Simulation summary

wurtzite ZnO (space group P63mc), Al on Zn's site, charge +1 by hybrid DFT (HSE06) → Al–O interatomic distance (4 closest O neighbours) 1.80 Å, force constant k of the Al–O stretch (4 nearest O atoms) 11.1 eV/Å²